{"formula": "adsorbate-free Rh(111)", "case": "surface Rh atom (bonded to 9 Rh, and to Br of the adsorbate; 0.1 Å above the adsorbate-free surface's top heavy atom) beside intact adsorbed HBr, coverage 1.01 per nm²", "xc": "r2SCAN on r2SCAN+rVV10 geometries", "remark": "at best metastable, as a reacted form is lower", "Bader charge of Rh (ground state) [e]": 0.00, "Bader charge of Rh (with the core hole, counting its charge) [e]": -0.11}
{"formula": "amorphous InGaZnO_x (In/Ga/Zn molar ratio 4/2/3)", "case": "metal with a share of the trapped electrons at interstitial H (charge -1; with two electrons trapped on metals)", "xc": "HSE06 ΔSCF on r2SCAN geometries", "remark": "not checked against measurements; a learned potential made the glass; most sites may ionize in a larger cell; some sites include a lasting rearrangement of the glass; most sites are probably less stable than at charge +1", "scatter (1σ) of the core-level In 3d binding-energy shift (over 28 sites where that is In) [eV]": 0.32, "scatter (1σ) of the core-level Zn 2p binding-energy shift (over 5 sites where that is Zn) [eV]": 0.32}
{"formula": "gaseous SiH2ClCH2CH3", "xc": "ωB97X-D3(BJ)", "dipole moment [D]": 1.96}
{"formula": "aqueous cleavage of the Sb-O bond of Sb(OH)2-OSb(OH)2 (a cluster model of the native oxide of a III-V compound of Sb) by F⁻", "case": "3 further explicit waters, etchant at 1 mol/L, an alternative to the lowest path found, associative path", "xc": "ωB97M-V/SMD//B3LYP-D4", "remark": "this method missed its lab check; rough, as a constrained structure stands in for a saddle", "Gibbs energy barrier at 25 °C (largest rise from the reactants or any minimum reached first) [kJ/mol]": 70.9}
{"formula": "amorphous InGaZnO4 (cooled at 3 K/ps)", "case": "Ga atom (bonded to 5 O at 1.89 to 1.98 Å), defect-free, quenched sample 7", "xc": "HSE06 on r2SCAN geometries", "remark": "such values missed their lab check; a learned potential made the glass", "quadrupole coupling C_Q of ⁷¹Ga [MHz]": -15.3}
{"formula": "monoclinic HfO2", "case": "C substituting for O adjacent to N substituting for O, charge 0, spin 1/2, on the O site with 4 Hf at a mean 2.20 Å and the O site with 3 Hf at a mean 2.08 Å, about C1 symmetry, nucleus: Hf with 5 O at 2.02 to 2.40 Å, 1 N at 2.09 Å and 1 C at 2.17 Å, 2.17 Å from the atom with the most spin", "xc": "PBEsol on HSE06 geometries", "remark": "this charge is never the stable one", "net spin on the atom (in its Voronoi cell) [electrons]": 0.010}
{"formula": "α-Si3N4", "case": "Sr substituting for Si, on the 6c site with 4 N neighbours at a mean 1.74 Å", "xc": "r²SCAN", "remark": "this charge state isn't settled", "distance from the Sr atom to its nearest neighbour, N (charge +3) [Å]": 2.48, "displacement of the Sr atom from the lattice site (charge +3) [Å]": 2.10, "distance from the Sr atom to its nearest neighbour, N (charge 0) [Å]": 2.40, "displacement of the Sr atom from the lattice site (charge 0) [Å]": 2.21, "distance from the Sr atom to its nearest neighbour, N (charge -1) [Å]": 2.42, "displacement of the Sr atom from the lattice site (charge -1) [Å]": 2.23}
{"formula": "an extra Pb atom in amorphous InGaZnO4", "case": "charge +3, Fermi level at mid-gap, mean over cells' lowest sites", "xc": "HSE06 on r2SCAN geometries", "remark": "not checked against measurements; a learned potential made the glass", "solution energy (against a free Pb atom) [eV]": -3.97}
{"formula": "decomposition of adsorbed Al(N(CH3)2)(CH3) to adsorbed Al(CH3) and N(CH3)2 on aluminum-terminated Al3Ta(110)", "xc": "rev-vdW-DF2", "remark": "this method puts whole depositions too far uphill", "reaction energy (each species adsorbed separately) [eV]": 0.53}
{"formula": "amorphous InGaZnO_x (In/Ga/Zn molar ratio 1/2/1)", "case": "In atom (bonded to 6 O at 2.06 to 2.61 Å), defect-free, quenched sample 1", "xc": "HSE06 on r2SCAN geometries", "remark": "such values missed their lab check, which had only other elements; a learned potential made the glass", "quadrupole coupling C_Q of ¹¹⁵In [MHz]": 238}
{"formula": "Si dangling bond (backed by three C) with added SH near the interface of SiO2 on the polar faces of 4H-SiC", "case": "0.8 Å into the 4H-SiC from interface 1, the Si face, (0001), of 4H-SiC against SiO2", "xc": "HSE", "remark": "one site in one model; the passivant also bonds to other atoms", "net spin moment (charge state 0) [μB]": 0.00}
{"formula": "an O vacancy in amorphous In-Ga oxide (In:Ga = 1:1)", "case": "180-atom sample no. 2, Fermi level at the conduction band minimum, against ½O2", "xc": "HSE", "remark": "a learned potential made the glass; not checked against measurements; corrected for the glass's own relaxation", "lowest formation energy plus long-range migration barrier (charge +2) [eV]": 3.36}
{"formula": "P42/nmc-phase Hf0.5Zr0.5O2 with 6.25% Gd and 6.25% Sc cation substitution, compensated by vacancies on 3.12% of the O sites", "case": "stress-free, one quasi-random Hf14Zr14Gd2Sc2O62 cell", "xc": "r2SCAN+rVV10", "mean Bader charge of Gd [e]": 2.22, "mean Bader charge of Hf [e]": 2.73, "mean Bader charge of Zr [e]": 2.69, "mean Bader charge of Sc [e]": 2.13, "mean Bader charge of O [e]": -1.36}
{"formula": "perovskite SrTiO3 with 7 Sn for Ti in 8 formula units", "case": "one quasi-random cell, stress-free, space group P-1, pseudocubic axes a ≤ b ≤ c, single domain at 0 K and fixed strain", "xc": "GGA-PBEsol", "remark": "not checked against measurements; omits the quantum motion that keeps real SrTiO3 non-polar", "permittivity between fields of ±1 MV/cm (along a)": 22.9, "polarization induced by 1 MV/cm (along a) [μC/cm²]": 1.94, "energy density stored at 1 MV/cm (along a) [J/cm³]": 0.97}
{"formula": "CoCl2 (bulk)", "sg": "R-3m", "case": "etch reaction CoCl2(s) + C2H6(g) → CoCl(C2H5)(g) + HCl(g)", "xc": "r2SCAN+rVV10", "remark": "another spin state is close in energy", "overall reaction energy per atom removed [eV]": 4.25}
{"formula": "the aqueous cleavage of the Hf-O bond of Hf(OH)3-OZr(OH)3 (a cluster model of doped or mixed HfO2) by HF2⁻", "case": "3 further explicit waters, etchant at 1 mol/L, a path on which the metal first binds the new group", "xc": "ωB97M-V/SMD//B3LYP-D4", "remark": "this method missed its lab check; includes the metal's uptake of water; the metal may hold too few waters; forms with a further bridge, which can be much lower, were left out", "electronic energy of the reactant complex relative to the separated reactants [kJ/mol]": -151.9, "electronic energy of the first transition state relative to the separated reactants (Hf-F forms) [kJ/mol]": -141.0, "electronic energy of the first intermediate relative to the separated reactants (with the bond whole and a new group other than water on the metal) [kJ/mol]": -201.0, "electronic energy of the second transition state relative to the separated reactants (Hf-F forms and H transfer) [kJ/mol]": -141.7, "electronic energy of the second intermediate relative to the separated reactants (with the bond whole and a new group other than water on the metal) [kJ/mol]": -234.4, "electronic energy of the third transition state relative to the separated reactants (2 H transfers) [kJ/mol]": -171.5}
{"formula": "the reaction CH3C* → CH3* + C* on Al/Ir-terminated IrAl(110)", "xc": "r2SCAN+rVV10//rev-vdW-DF2", "remark": "not checked against measurements", "reaction energy (each species adsorbed separately) [eV]": 1.20}
{"formula": "aqueous cleavage of the Si-O bond of Si(OH)2-O in the ring Si(OH)2O(SiH2O)3 (a cluster model of SiO2) by acid hydrolysis with H3O⁺", "case": "3 further explicit waters, etchant at 1 mol/L, associative path", "xc": "PBE0-D3(BJ)/SMD//B3LYP-D4", "remark": "this method missed its lab check; probably too high, as the hydronium must stay beside the bond", "Gibbs energy of the reactant complex relative to the separated reactants (25 °C) [kJ/mol]": 32.3, "Gibbs energy of the first intermediate relative to the separated reactants (adduct, 25 °C) [kJ/mol]": 86.2, "Gibbs energy of the second intermediate relative to the separated reactants (adduct, 25 °C) [kJ/mol]": 89.5, "Gibbs energy of the third transition state relative to the separated reactants (Si-O breaks and H transfer, 25 °C) [kJ/mol]": 88.1, "Gibbs energy of the product complex relative to the separated reactants (25 °C) [kJ/mol]": 48.0}
{"formula": "hydrogen interstitial defect in amorphous In-Ga-Zn oxide of metal composition In:Ga:Zn = 10:1:1", "case": "charge -1, as a hydroxyl whose O is bonded to In at 2.15 Å, In at 2.27 Å, In at 2.48 Å, with the next O 2.3 Å from H", "xc": "r²SCAN", "remark": "a learned potential made the glass; this method's wavenumbers just missed their lab check", "harmonic O-H stretch wavenumber [cm-1]": 3680, "O-H bond length [Å]": 0.969, "Bader charge of H [e]": 0.57}
{"formula": "monoclinic (P21/c) HfO2 with Ba on 6.25% of the cation sites and compensating vacancies on 3.12% of the O sites", "case": "stress-free, one quasi-random Hf30Ba2O62 cell", "xc": "r2SCAN+rVV10", "remark": "not checked against measurements", "Hill bulk modulus [GPa]": 194, "Hill shear modulus [GPa]": 88}
{"formula": "amorphous InGaZnO_x (In/Ga/Zn molar ratio 3/1/2)", "case": "O atom (bonded to 3 In and 1 Ga; 2.89 Å from the defect) at interstitial H (charge -1; as H on metal; nearest metals Zn at 1.8 Å, In at 1.8 Å, Ga at 2.3 Å, Zn at 2.6 Å and In at 3.5 Å)", "xc": "HSE06 on r2SCAN geometries", "remark": "such values missed their lab check; a learned potential made the glass; usually not the lowest form at this charge; the sign means little, as η is near 1", "quadrupole coupling C_Q of ¹⁷O [MHz]": 1.98}
{"formula": "bixbyite In2O3", "case": "Al substituting for In, in its lowest form at each charge", "xc": "DD-r2SCAN", "remark": "its two charges lie on unlike sites or axes; not checked against measurements", "transition level above valence band (+1/0) [eV]": 0.83, "pressure coefficient of the transition level's height above the valence band (+1/0) [meV/GPa]": -14, "pressure coefficient of the transition level's depth below the conduction band (+1/0) [meV/GPa]": 50}
{"formula": "amorphous SiO2 with 4.1 OH per nm²", "case": "reaction Mo(CO)6 → Mo(CO)5* + CO at a full inhibitor layer of butylphosphonic acid (bound by BuPO3H2 + OH* → PC4H10O3* + H2O; 3.4 per nm²), 1.45 nm² cell", "xc": "r2SCAN+rVV10", "remark": "not checked against measurements; one patch of a glass that a learned potential made; the slab has a lower form", "reaction energy (from the separated reactants to the adsorbed products) [eV]": 1.60, "reaction energy (from the separated reactants to the separated products) [eV]": 1.83}
{"formula": "aqueous-phase Hf–O bond breaking by the OH⁻ anion in hafnium silicate modeled by the Hf(OH)3-OSi(OH)3 cluster", "case": "3 further explicit waters, etchant at 1 mol/L, hydrolysis", "xc": "LC-ωPBE-D3(BJ)/SMD//B3LYP-D4", "remark": "this method missed its lab check; the change with temperature is unreliable; the metal has fewer neighbors than in many solids, so may react far more easily than its film; the metal may hold too few waters; ωB97M-V's barriers on metals are below measured ones; forms with a further bridge, which can be much lower, were left out", "log10 of the Eyring rate per bond in s⁻¹ (80 °C, 1 mol/L of etchant)": 4.9}